{"formula": "CoAl(110) (Al/Co termination) with an N,N'-dimethylacetamidinate adlayer", "case": "0.91 nm² cell, Me-amd: N,N'-dimethylacetamidinate", "xc": "rev-vdW-DF2", "Φ(θ = 4.4 nm⁻²) [eV]": 1.92, "average QTAIM (Bader) charge per adsorbate at 4.4 nm⁻² [e]": -0.88}
{"formula": "Pt(111) slab, initially bare, with O surface coverage of 22.5 atoms per square nanometre", "case": "in-plane supercell area: 0.80 nm2", "xc": "rev-vdW-DF2//r²SCAN+rVV10", "remark": "a rebuilt layer, which a real surface needn't reach; r2SCAN+rVV10 missed its lab check on level shifts; r2SCAN+rVV10's magnetism here may be an artefact", "E_vac − EF [eV]": 6.30, "work function change relative to the unmodified surface [eV]": 0.37}